| formula | symmetry | functional | bulk modulus [GPa] | experiment |
|---|---|---|---|---|
| simple cubic Bi | Pm-3m | DFT (r2SCAN) | 51 | Bi (I, R-3m): bulk modulus = 31.5 GPa |
| Hg3ZnS2Se2 | Cmm2 | PET-OMat-S+D3(BJ) (machine-learned potential) | 54 | - |
| W2RuPt | P4/mmm | DFT (PBEsol) | 336 | - |
| La2AgSi | Fm-3m | SG4 | 64 | - |